Simulation summary

Task: estimate the revTPSS result for NbW3Ti2C3 (P3m1, No. 156) (same cell size and shape as NbW3Mo2C3).
Answer: density of states within about 0.2 eV of the Fermi level 0.413 states/eV per atom

Task: estimate the DFT-r2SCAN result for CrGa2S4 (P-3m1, No. 164) (+1.5% isotropic strain within the (0001) plane).
Answer: density of states within about 0.2 eV of the Fermi level 0.516 states/eV per atom, spin polarisation near the Fermi level 76.97 % and largest spin moment on one atom 3.657 μB

Q: What does DFT-PBEsol give for Sn5Ge4Si (Imm2) (at 6 GPa)?
A: The density of states within about 0.2 eV of the Fermi level is 0.076 states/eV per atom.

Task: estimate the r2SCAN+D4 result for Sr2CuO3 (Immm, No. 71).
Answer: density of states within about 0.2 eV of the Fermi level 0.115 states/eV per atom